Computed values

r2SCAN with independent particles and HSE06's gap, where absorption reaches 1 per μm gives NH4In2I3 (space group No. 156) (gap: HSE06, wavelength: 1064, thickness: 500) a photon energy at which absorption reaches 1 per μm of 2.75 eV.
r2SCAN with independent particles and HSE06's gap, where absorption reaches 1 per μm predicts that MgAgF5 (space group No. 11) (remark: by direct transitions alone, 0.06 eV above the indirect gap) has a photon energy at which absorption reaches 1 per μm of 3.56 eV.
r2SCAN with independent particles and HSE06's gap, where absorption reaches 1 per μm gives WZnCa2N4 (space group No. 82) (remark: by direct transitions alone, 0.32 eV above the indirect gap) a photon energy at which absorption reaches 1 per μm of 4.24 eV.
r2SCAN+rVV10 with independent particles and HSE06's gap, where absorption reaches 1 per μm gives SbS2 (space group No. 12) (gap: HSE06, wavelength: 589, thickness: 500) (remark: by direct transitions alone, 0.68 eV above the indirect gap) a photon energy at which absorption reaches 1 per μm of 2.47 eV.